DFT results

* SrSbO3 [C2/m]: r²SCAN theoretical direct band gap 2.088 eV